Simulation summary

Compound	Symmetry	Method	Remark	Optical absorption edge at 1 μm⁻¹ (direct transitions only) [eV]	Calculated excess of the optical onset over the energy gap [eV]	Optical absorption edge at 10 μm⁻¹ (direct transitions only) [eV]	Direct absorption coefficient at 589 nm [per μm]	Ideal PCE at 0.5 μm absorber thickness (direct transitions only) [%]
RbK2GdF6	C2/m	r2SCAN shifted to the HSE06 gap	-	8.17	0.32	9.14	0.00	0.0
Sr4ZrTi3O12	P4/mmm	r2SCAN shifted to the HSE06 gap	-	3.83	0.51	4.22	0.00	0.2
C7H7BrO2	P21	r2SCAN+rVV10 shifted to the HSE06 gap	-	5.85	0.07	5.85	0.00	0.0
KTbP4O12	P21	r2SCAN shifted to the HSE06 gap	4f levels left out	8.23	0.81	8.78	0.00	0.0
Na2BaS2	P-3m1	r2SCAN+rVV10 shifted to the HSE06 gap	-	4.09	0.02	4.29	0.00	0.0
KNaSeO4	I-4	r2SCAN shifted to the HSE06 gap	-	6.82	0.95	7.09	0.00	0.0
beta-silver metavanadate	Cm	r2SCAN shifted to the HSE06 gap	-	2.98	0.13	3.31	0.00	4.8
Mg2CdBr6	P-31m	r2SCAN+rVV10 shifted to the HSE06 gap	-	4.83	0.17	5.30	0.00	0.0
CaGa2As2O7	R32	r2SCAN shifted to the HSE06 gap	-	5.46	0.15	5.46	0.00	0.0
BaCoV2O8	P-3	r2SCAN+U shifted to the HSE06 gap	-	2.80	0.06	3.04	0.00	7.0
C20H24N2O6S2	P-1	r2SCAN+rVV10 shifted to the HSE06 gap	-	5.10	0.24	5.20	0.00	0.0
VCl2·2H2O	C2/m	r2SCAN+U+rVV10 shifted to the HSE06 gap	-	5.18	1.00	5.72	0.00	0.0
C7H15F6N2O2P	P21	r2SCAN+rVV10 shifted to the HSE06 gap	-	6.43	0.01	6.50	0.00	0.0
BaTiO3 (barium titanate)	C2/m	r2SCAN shifted to the HSE06 gap	-	5.44	0.09	5.58	0.00	0.0
Mg30CoFeO32	P4/mmm	r2SCAN+U shifted to the HSE06 gap	-	5.29	2.14	6.41	0.00	0.0
Cs4ZnGe2O7	P-1	r2SCAN shifted to the HSE06 gap	-	4.92	0.91	5.91	0.00	0.0
SbF3	Ama2	r2SCAN shifted to the HSE06 gap + SOC	-	6.02	0.31	6.09	0.00	0.0
BaHgPdF6	C2	r2SCAN shifted to the HSE06 gap	-	3.87	0.35	4.61	0.00	0.2
Pa2N3Cl	C2/m	r2SCAN+rVV10 shifted to the HSE06 gap	-	3.23	0.06	3.35	0.00	2.6
Rb2EuGaSi4O12	C2/c	r2SCAN shifted to the HSE06 gap	-	3.65	0.00	9.30	0.00	0.2
Ba2LaBiO6	P21/c	r2SCAN shifted to the HSE06 gap	-	3.99	0.46	4.30	0.00	0.0
SmMoO4Br	P-1	r2SCAN shifted to the HSE06 gap	4f levels left out	3.96	1.07	4.53	0.00	0.6
CsRb2CuO2	I4/mmm	r2SCAN+rVV10 shifted to the HSE06 gap	-	3.30	0.46	4.32	0.00	2.1
Na2PdF6	P321	r2SCAN shifted to the HSE06 gap	-	4.69	0.08	4.91	0.00	0.0
Nd2O2(CN2) (neodymium dioxymonocyanamide)	P-3m1	r2SCAN shifted to the HSE06 gap	4f levels left out	5.40	0.43	5.79	0.00	0.0
Na3Cr(CO3)(PO4)	P21/m	r2SCAN+U shifted to the HSE06 gap	-	4.90	1.07	6.72	0.00	0.0
C8H24InPSi2	P-1	r2SCAN+rVV10 shifted to the HSE06 gap	-	5.10	0.07	5.62	0.00	0.0
Pa2TeO8	C2/m	r2SCAN shifted to the HSE06 gap	-	4.32	0.62	4.67	0.00	0.0
C17H15ClO5	P-1	r2SCAN+rVV10 shifted to the HSE06 gap	-	4.05	0.80	4.09	0.00	0.7
ThP2O6F2	P-3m1	r2SCAN+rVV10 shifted to the HSE06 gap	-	7.29	0.41	7.50	0.00	0.0
Cs3Rb3CaCl8	R-3m	r2SCAN+rVV10 shifted to the HSE06 gap	-	6.24	0.04	7.26	0.00	0.0
C28H28P6	P-1	r2SCAN+rVV10 shifted to the HSE06 gap	-	3.93	0.06	4.16	0.00	0.1